First-principles data

According to r²SCAN with spin–orbit coupling, free holes in ZnMg2SeS2 (space group Cmc2_1) has a highest power factor over relaxation time (300 K) of 8.0 ×10¹⁰ W/(m K² s), a highest power factor over relaxation time (600 K) of 23 ×10¹⁰ W/(m K² s) and a highest power factor over relaxation time (900 K) of 35 ×10¹⁰ W/(m K² s).
At the r²SCAN with spin–orbit coupling level, conduction-band electrons in silver(I) nitrate (AgNO3) (space group R3m) shows a highest power factor over relaxation time (300 K) of 5.7 ×10¹⁰ W/(m K² s), a highest power factor over relaxation time (600 K) of 17 ×10¹⁰ W/(m K² s) and a highest power factor over relaxation time (900 K) of 31 ×10¹⁰ W/(m K² s).
According to HSE06 with spin–orbit coupling, conduction-band electrons in Sc2Ba3O5Se (space group P4/mmm) has a highest power factor over relaxation time (300 K) of 4.2 ×10¹⁰ W/(m K² s), a highest power factor over relaxation time (600 K) of 14 ×10¹⁰ W/(m K² s) and a highest power factor over relaxation time (900 K) of 26 ×10¹⁰ W/(m K² s).
According to r²SCAN with spin–orbit coupling, free holes in SnAuLa3S7 (space group P6_3) has a highest power factor over relaxation time (300 K) of 5.8 ×10¹⁰ W/(m K² s), a highest power factor over relaxation time (600 K) of 11 ×10¹⁰ W/(m K² s) and a highest power factor over relaxation time (900 K) of 13 ×10¹⁰ W/(m K² s).
At the HSE06 with spin–orbit coupling level, free holes in YTlS2 (space group R-3m) shows a highest power factor over relaxation time (300 K) of 2.8 ×10¹⁰ W/(m K² s), a highest power factor over relaxation time (600 K) of 7.6 ×10¹⁰ W/(m K² s) and a highest power factor over relaxation time (900 K) of 14 ×10¹⁰ W/(m K² s).
According to HSE06 with spin–orbit coupling, free holes in silver cadmium iodide (Ag2CdI4) (space group I-42m) has a highest power factor over relaxation time (300 K) of 7.4 ×10¹⁰ W/(m K² s), a highest power factor over relaxation time (600 K) of 21 ×10¹⁰ W/(m K² s) and a highest power factor over relaxation time (900 K) of 36 ×10¹⁰ W/(m K² s).
According to HSE06 with spin–orbit coupling, conduction-band electrons in SnRb2O2 (space group P2_12_12_1) has a highest power factor over relaxation time (300 K) of 10 ×10¹⁰ W/(m K² s), a highest power factor over relaxation time (600 K) of 21 ×10¹⁰ W/(m K² s) and a highest power factor over relaxation time (900 K) of 25 ×10¹⁰ W/(m K² s).
At the HSE06 with spin–orbit coupling level, free holes in orthorhombic silicon diarsenide shows a highest power factor over relaxation time (with a coefficient of at least 100 microvolt per K, 300 K) of 4.3 ×10¹⁰ W/(m K² s).
According to r²SCAN with spin–orbit coupling, conduction-band electrons in CuAg2PS4 (space group I-4) has a highest power factor over relaxation time (with a coefficient of at least 100 microvolt per K, 300 K) of 1.9 ×10¹⁰ W/(m K² s) and a highest power factor over relaxation time (with a coefficient of at least 100 microvolt per K, 600 K) of 5.5 ×10¹⁰ W/(m K² s).
According to HSE06 with spin–orbit coupling, free holes in AuSrBaP (space group F-43m) has a highest power factor over relaxation time (300 K) of 34 ×10¹⁰ W/(m K² s), a highest power factor over relaxation time (600 K) of 96 ×10¹⁰ W/(m K² s) and a highest power factor over relaxation time (900 K) of 150 ×10¹⁰ W/(m K² s).
At the r²SCAN with spin–orbit coupling level, holes in CsOH (space group Pnma) shows a highest power factor over relaxation time (300 K) of 33 ×10¹⁰ W/(m K² s), a highest power factor over relaxation time (600 K) of 42 ×10¹⁰ W/(m K² s) and a highest power factor over relaxation time (900 K) of 41 ×10¹⁰ W/(m K² s).
At the r²SCAN with spin–orbit coupling level, electrons in ZrSe3 (space group P21/m) (remark: The undoped crystal's own electrons and holes change the coefficient by 10 μV/K or more up to 10¹⁸ per cm³ at 600 K and up to 10¹⁹ at 900 K, and the second set's often at heavier doping and lower temperature too. Those values hang on the gap, and on giving electrons and holes the same relaxation time. r2SCAN usually makes a gap too narrow. HSE06 gives these bands a gap of 0.93 eV) shows a highest power factor over relaxation time (300 K) of 25 ×10¹⁰ W/(m K² s), a highest power factor over relaxation time (600 K) of 61 ×10¹⁰ W/(m K² s) and a highest power factor over relaxation time (900 K) of 110 ×10¹⁰ W/(m K² s).
According to HSE06 with spin–orbit coupling, electrons in Ba2MgAs2 (space group Cmc21) has a highest power factor over relaxation time (with a coefficient of at least 100 microvolt per K, 300 K) of 4.0 ×10¹⁰ W/(m K² s), a highest power factor over relaxation time (with a coefficient of at least 100 microvolt per K, 600 K) of 12 ×10¹⁰ W/(m K² s) and a highest power factor over relaxation time (with a coefficient of at least 100 microvolt per K, 900 K) of 24 ×10¹⁰ W/(m K² s).
At the r²SCAN with spin–orbit coupling level, conduction-band electrons in strontium stannate (SrSnO3) (space group Imma) shows a highest power factor over relaxation time (300 K) of 2.4 ×10¹⁰ W/(m K² s), a highest power factor over relaxation time (600 K) of 6.7 ×10¹⁰ W/(m K² s) and a highest power factor over relaxation time (900 K) of 12 ×10¹⁰ W/(m K² s).
According to r²SCAN with spin–orbit coupling, free holes in ScAu3O6 (space group P-1) (remark: The undoped crystal's own electrons and holes change the coefficient by 10 μV/K or more up to 10¹⁸ per cm³ at 900 K, and the second set's often at heavier doping and lower temperature too. Those values hang on the gap, and on giving electrons and holes the same relaxation time. r2SCAN usually makes a gap too narrow. HSE06 gives these bands a gap of 2.52 eV) has a highest power factor over relaxation time (with a coefficient of at least 100 microvolt per K, 300 K) of 9.1 ×10¹⁰ W/(m K² s).
At the HSE06 with spin–orbit coupling level, free holes in thallium(I) orthovanadate (Tl3VO4) (space group Imm2) shows a highest power factor over relaxation time (with a coefficient of at least 100 microvolt per K, 300 K) of 11 ×10¹⁰ W/(m K² s).